- SrAg2Se2 (P-3m1): N12-SX calculated E_g 1.42 eV